Computed values

formula  symmetry  system  method  remark  total magnetic moment per atom [μB/atom]
LaCo2GeSb  P4/nmm, tetragonal  fixed LaAg2GeSb cell  PBEsol+SOC  -  0.3
GdNiSi  I41md, tetragonal  -  PBEsol+U  -  2.4
Mn3Cu3Se8  R-3m, rhombohedral  UUD spin structure  r2SCAN  -  0.2
RbMnSb  P4/nmm, tetragonal  fixed RbMnAs cell  LDA  doubtful: it relaxed to a cell whose proportions differ from the given one's by over 8%  0.0